crystal & symmetry & case & method & remark & result & expt. \\
\hline
Ru$_2$Co$_2$Cu$_3$Al$_7$ & #99 & - & DFT-LDA & - & D(E) averaged from about 0.4 eV below to about 0.4 eV above E$_F$ 0.414 states/eV per atom; highest spin moment of any atom 0.002 μ_B & - \\
SnSiO$_4$ & #141 & - & GGA-PBEsol & - & D$_{calc}$ 5.451 g/cm3; ⟨d$_{NN}$⟩ 1.713 Å; lattice constant a 6.495 Å; lattice constant c 6.088 Å; mean bond length between the Sn site and its 8 nearest neighbours 2.181 Å & - \\
LiMg$_{14}$SbO$_{16}$ & #123 & biaxially strained by +0.75% in the (110) plane & PET-OMAD-S (machine-learned potential) & - & E(ε) − E(0) 1.131 meV atom⁻¹; mean in-plane stress (negative in compression) 2.427 GPa & - \\
Li$_2$AuSn & #216 & pressurized to 5 GPa & r²SCAN & doubtful; without LO-TO splitting & top zone-centre optical mode 370 cm^-1 & - \\
V3Co4NiSi4 & Pm & - & PET-OMat-S (machine-learned potential) & - & bulk modulus B$_0$ 195 GPa & - \\
CoRuGeSi & Pm & - & GGA-PBE & - & D(E) averaged from about 0.2 eV below to about 0.2 eV above E$_F$ 0.583 states/eV per atom; spin polarization P close to the Fermi level -19.42 %; highest spin moment of any atom 0.549 μ_B & - \\
Cd$_2$SSe & #156 & - & Stillinger-Weber (force field) & - & Voigt–Reuss–Hill shear modulus 35.97 GPa; Hill Young's modulus E$_H$ 89.23 GPa; C$_{11}$ 107.2 GPa; C$_{12}$ 34.43 GPa; C$_{13}$ 30.07 GPa; C$_{33}$ 111.6 GPa & - \\
Co$_2$Cu$_2$Al & #44 & -1.5% [100] uniaxial strain & GGA-PBEsol & - & calculated band gap E$_g$ 0.00 eV & - \\
NbWMoSi$_6$ & #42 & biaxially strained by +0.8% in the (001) plane & GGA-PBEsol & - & cell volume per atom 13.9 Å^3/atom & - \\
rhombohedral barium titanium oxide & #160 & +3% biaxial (0001) strain at constant perpendicular cell length & LDA+SOC & - & calculated lowest direct band-gap energy E$_{dir}$ 3.210 eV & unstrained BaTiO3 (tetragonal, P4mm): smallest direct gap = 3.13 eV (single crystal, 298 K, from k^2 extrapolation, optical absorption edge) \\
ordered In$_{0.25}$Ga$_{0.25}$Al$_{0.5}$N & Cm & +4.5% axial strain along [001] at fixed cross-section & GLLB-SC & - & calculated lowest direct band-gap energy E$_{dir}$ 2.425 eV & - \\
Al$_2$PAs & #156 & -3% [0001] uniaxial strain & GGA-PBEsol & - & mean transverse strain ε$_{trans}$ 0.674 % & - \\
GaAlNSb & #25 & - & PET-OMAD-S (machine-learned potential) & - & cell volume per atom 18.2 Å^3/atom & - \\
MoMnO4 & Cmmm & - & rSCAN & - & magnetic moment 0.67 μB/atom & - \\
indium monoselenide & #140 & -2% [001] uniaxial strain & GGA-PBEsol & - & E(ε) − E(0) 2.261 meV atom⁻¹; uniaxial stress (tension positive) -1.364 GPa & - \\
NiAl$_5$ & #12 & biaxially strained by +3% in the (001) plane & PET-OMat-S (machine-learned potential) & - & cell volume per atom 15.2 Å^3/atom & - \\